First-principles data

Calculations on Ba2PI (space group R-3m) with the study of doping limits (r²SCAN, against HSE06's band edges) yield a depth of the n-type pinning level below the bottom of the conduction band of -0.958 eV and a p-type pinning energy relative to the VBM of 0.68 eV.

With the study of doping limits (r²SCAN+rVV10, against HSE06's band edges), we obtain for Tb7CoI12 (space group R-3) a depth of the n-type pinning level below the bottom of the conduction band of -0.494 eV and a p-type pinning energy relative to the VBM of -1.30 eV.

Calculations on In6TeO12 (space group R-3) with the study of doping limits (r²SCAN, against HSE06's band edges) yield a depth of the n-type pinning level below the bottom of the conduction band of -0.90 eV, a p-type pinning energy relative to the VBM of 1.62 eV and a doping limit (lesser of n-type and p-type) of -0.90 eV.

With the study of doping limits (r²SCAN+rVV10, against HSE06's band edges), we obtain for PbSb4Te7 (space group P-3m1) a depth of the n-type pinning level below the bottom of the conduction band of 0.383 eV and a p-type pinning energy relative to the VBM of -0.12 eV.

With the study of doping limits (r²SCAN, against HSE06's band edges), we obtain for PbCu2O2 (space group C2/c) a depth of the n-type pinning level below the bottom of the conduction band of -0.15 eV and a p-type pinning energy relative to the VBM of -0.35 eV.

Calculations on silver thiophosphate (Ag3PS4) (space group Pmn2_1) with the study of doping limits (r²SCAN, against HSE06's band edges) yield a depth of the n-type pinning level below the bottom of the conduction band of 1.01 eV.

With the study of doping limits (r²SCAN, against HSE06's band edges), we obtain for LiTa3O8 (space group C2/c) a depth of the n-type pinning level below the bottom of the conduction band of 0.02 eV and a p-type pinning energy relative to the VBM of 2.14 eV.

With the study of doping limits (r²SCAN, against HSE06's band edges), we obtain for SrZnCl4 (space group I41/a) a depth of the n-type pinning level below the bottom of the conduction band of 1.55 eV.

Calculations on Sr3Sc2O5Se (space group P4/mmm) with the study of doping limits (r²SCAN, against HSE06's band edges) yield a depth of the n-type pinning level below the bottom of the conduction band of 0.76 eV and a p-type pinning energy relative to the VBM of 0.15 eV.

With the study of doping limits (r²SCAN, against HSE06's band edges), we obtain for RbTbMo2O8 (space group C2/c) a depth of the n-type pinning level below the bottom of the conduction band of 0.17 eV and a p-type pinning energy relative to the VBM of 1.68 eV.

Calculations on Sn7TeI12 (space group R-3) with the study of doping limits (r²SCAN+rVV10, against HSE06's band edges) yield a depth of the n-type pinning level below the bottom of the conduction band of 1.012 eV and a p-type pinning energy relative to the VBM of 0.17 eV.

Calculations on Cu2CdGeTeSe3 (space group Cm) with the study of doping limits (r²SCAN+rVV10, against HSE06's band edges) yield a depth of the n-type pinning level below the bottom of the conduction band of 0.22 eV, a p-type pinning energy relative to the VBM of -0.02 eV and a doping limit (lesser of n-type and p-type) of -0.02 eV.

Calculations on KCu2TaSe4 (space group Ama2) with the study of doping limits (r²SCAN+rVV10, against HSE06's band edges) yield a depth of the n-type pinning level below the bottom of the conduction band of 0.80 eV, a p-type pinning energy relative to the VBM of -0.27 eV and a doping limit (lesser of n-type and p-type) of -0.27 eV.

Calculations on ordered ZnSnSb1.5As0.5 (space group C2) with the study of doping limits (r²SCAN+rVV10, against HSE06's band edges) yield a depth of the n-type pinning level below the bottom of the conduction band of -0.09 eV, a p-type pinning energy relative to the VBM of -0.42 eV and a doping limit (lesser of n-type and p-type) of -0.42 eV.

Calculations on indium oxyhydroxide (InO(OH)) (space group Pmn2_1) with the study of doping limits (r²SCAN, against HSE06's band edges) yield a depth of the n-type pinning level below the bottom of the conduction band of -0.36 eV.

With the study of doping limits (r²SCAN+rVV10, against HSE06's band edges), we obtain for SiAsS (space group P-1) a depth of the n-type pinning level below the bottom of the conduction band of 0.17 eV and a p-type pinning energy relative to the VBM of -0.37 eV.